Hf₃ReSi₃ (space group Cmcm); r²SCAN; mean energy of a set of vacancies 2.31 eV
TaCo (space group Cmcm); r²SCAN; mean energy of a set of vacancies 2.56 eV
Sr2IrAl (space group R3m); r2SCAN+rVV10; mean energy of a set of vacancies 1.52 eV
SrZnGe (space group P6₃/mmc); r²SCAN; mean energy of a set of vacancies 1.80 eV
W7Mo (space group Im-3m); r²SCAN; mean energy of a set of vacancies 3.50 eV
Ta₂IrAl₃ (space group P6₃/mmc); r²SCAN; mean energy of a set of vacancies 2.61 eV
Fe₆Ga₂Al (space group C2/m); r²SCAN; mean energy of a set of vacancies 1.44 eV
Ti₂MoSi₂ (space group P4/mbm); r²SCAN; mean energy of a set of vacancies 2.58 eV
Zr₂TiSi₂ (space group P4/mbm); r²SCAN; mean energy of a set of vacancies 2.87 eV
Zr₃Co₄Si₄ (space group I4/mmm); r²SCAN; mean energy of a set of vacancies 2.32 eV
MoOs3Al2 (space group P-3m1); r²SCAN; mean energy of a set of vacancies 1.55 eV
HoAl2 (space group Fd-3m); r²SCAN; mean energy of a set of vacancies 1.81 eV
La₂Ru₃Ge₅ (space group Ibam); r²SCAN; mean energy of a set of vacancies 1.62 eV
Nb₄MnGaSi₂ (space group I4/mcm); r²SCAN; mean energy of a set of vacancies 2.38 eV
Sc2Zr3Si3 (space group P63/mcm); r²SCAN; mean energy of a set of vacancies 2.76 eV
W₂OsRh₃ (space group Pmn2₁); r²SCAN; mean energy of a set of vacancies 2.84 eV
Zr₂OsAl₃ (space group P6₃/mmc); r²SCAN; mean energy of a set of vacancies 2.34 eV
Nb₆Ni₁₆Si₇ G phase; r²SCAN; mean energy of a set of vacancies 1.68 eV
Sc₆PtCu₂₆Al₃ (space group P4̄m2); r²SCAN; mean energy of a set of vacancies 1.29 eV
LaCo₂ (space group P6/mmm); r²SCAN; mean energy of a set of vacancies 2.05 eV
La₄PaNb₁₀Al₂₀ (space group I4/m); r²SCAN; mean energy of a set of vacancies 1.84 eV
Ta₄Tc (space group I4/m); r²SCAN; mean energy of a set of vacancies 3.39 eV
Fe₃Co₄Zn (space group I4₁/amd); r²SCAN; mean energy of a set of vacancies 1.74 eV
Ti₂Si (space group I4/mcm); GGA-PBEsol; mean energy of a set of vacancies 3.23 eV